Calculated properties

Task: estimate the transition-state theory on rev-vdW-DF2//r2SCAN+rVV10 (no better than guessing on published processes) result for the initial uptake of bis(acetylacetonato)dioxomolybdenum with no inhibitor on bare Pt(111) versus amorphous Si3N4 with surface densities of 4.3 nm⁻² NH2 and 4.3 nm⁻² NH (10 Pa precursor partial pressure) (remark: this method missed its lab check on sticking probabilities; first steps on ideal surfaces, not a film's selectivity; one patch of a glass that a learned potential made; the slab has a lower form; this approach missed its lab check on selectivity; uptake on Pt(111) may be too high; uptake on Si3N4 may be too low).
Answer: base-10 logarithm of the uptake rate on Pt(111) relative to Si3N4 at 150 °C 3.0, base-10 logarithm of the uptake rate on Pt(111) relative to Si3N4 at 250 °C 3.8 and base-10 logarithm of the uptake rate on Pt(111) relative to Si3N4 at 350 °C 4.2